DFT results

crystal, space group, system, functional, remark, result, lab value
AlGaO3, Pm-3m, -, PBE+rVV10L, -, electronic DOS in a window of about ±0.2 eV centered on the Fermi energy 0.455 states/eV per atom, -
NbBiO4, Cmmm, -, rSCAN, -, reciprocal of the direction-averaged inverse hole effective mass 0.373 m0, -
CrFeNi2P2, P-62m, +1.5% biaxial strain in the (0001) plane, PET-OMat-S (machine-learned potential), -, volume 11 Å3/atom, -
GaScO3, Cm, +5.4% shear strain between [001] and [010], GGA-PBEsol, doubtful, reciprocal of the direction-averaged inverse hole effective mass 1.971 m0, -
HfTe2, P-3m1, -, PBE+D3(BJ), -, lattice constant a 3.883 angstrom; lattice parameter c 6.559 angstrom; ρ 8.408 g/cm^3; mean nearest-neighbour (NN) spacing 2.870 angstrom; smallest first-neighbour distance of hafnium 2.870 angstrom; longest Hf bond length in the first coordination shell 2.870 angstrom, "a = 3.949, c = 6.651 Å (octahedral, metal-rich sample)"
wurtzite BP, -, -, PET-OMat-S (machine-learned potential), -, incompressibility 157 GPa, BP (F-43m): bulk modulus 169 GPa
Ta2LuLaO8, C2, "(001) biaxial strain, ε = +1%", GGA-PBE, -, volume 13 Å3/atom, -
CeLaTa2Te2, P4mm, -, SevenNet-l3i5 (machine-learned potential), -, formation energy -0.4 eV/atom, -
NiPdSi2, Pmn2_1, -, GGA-PBE, -, volume 14 Å3/atom, -
FeCo2, P-3m1, -, GGA-PBEsol, -, "bulk resistivity × MFP, directional mean 6.112 10⁻¹⁶ Ω m²; in-plane ρ_0 × λ (⊥ c) 5.723 10⁻¹⁶ Ω m²; ρ_0λ along c 7.072 10⁻¹⁶ Ω m²", -
NbTaV4Ti2Si8, Amm2, -, GGA-PBEsol, -, electronic DOS in a window of about ±0.4 eV centered on the Fermi energy 0.613 states/eV per atom, -
WMoSe4, P-6m2, +1% biaxial strain in the (0001) plane, PBE+D3(BJ), -, "reciprocal of the direction-averaged inverse hole effective mass 0.820 m0; total energy per atom referenced to zero strain 2.609 meV per atom; average in-plane normal stress (+ tensile, − compressive) 2.184 GPa", -